First-principles data

Within HSE, AlSc3Te6 (R-3) is found to have a calculated band gap of 0.78 eV.
Within GFN1-xTB (tight binding), Mo3SSe5 (Cm) (-1.5% biaxial strain in the (001) plane) is found to have a calculated minimum direct energy gap of 1.554 eV.